- gas-phase reaction Hf(CH3)2Cp2 + Si(NH2)4 → Hf(NHSi(NH2)3)(CH3)2Cp + CpH, second reactant: a molecular model of an amino group; surface modeled: silicon nitride: PW6B95-D3(BJ)//ωB97X-D3(BJ) (remark: not checked against measurements; another of the model's groups binds in the highest saddle, which may lie too low) activation enthalpy at 298 K (from separated reactants, singlet path) 91.8 kJ/mol
- zircon-type HfSiO4, substitutional Cu on the Hf site, lowest-energy structure taken separately for each charge: HSE06 (remark: the supercell may bias an open shell's anisotropy; not checked against measurements) transition level above the valence band top at a hydrostatic volume change of -1.5% (-2/-3) 5.453 eV, transition level above the valence band top at a hydrostatic volume change of +1.5% (-2/-3) 5.041 eV, transition level above the valence band top at -2% biaxial strain in the (001) plane (-2/-3) 5.675 eV, transition level above the valence band top at +2% biaxial strain in the (001) plane (-2/-3) 4.805 eV, transition level above the valence band top at -1% strain under uniaxial stress along [100] in the most favourable orientation (-2/-3) 5.358 eV, transition level above the valence band top at +1% strain under uniaxial stress along [100] in the most favourable orientation (-2/-3) 5.157 eV
- gaseous TeOCl2, name: dichlorooxotellurium: ωB97M-V//ωB97X-D3(BJ) Te 5p share of the extra electron's orbital in the relaxed anion 58 %, O 2p share of the extra electron's orbital in the relaxed anion 27 %, Cl 3p share of the extra electron's orbital in the relaxed anion 13 %, root-mean-square radius of the extra electron's orbital in the relaxed anion 1.9 Å
- an isolated pair of neutral Te atoms, lowest electronic state found, relative to the separate atoms: scalar-relativistic PBE0 (remark: not checked against measurements) interaction energy (0.35 Å apart) 9771.2 eV, interaction energy (0.4 Å apart) 6855.9 eV, interaction energy (0.45 Å apart) 4957.5 eV, interaction energy (0.5 Å apart) 3668.2 eV, interaction energy (0.6 Å apart) 2067.2 eV, interaction energy (0.7 Å apart) 1223.7 eV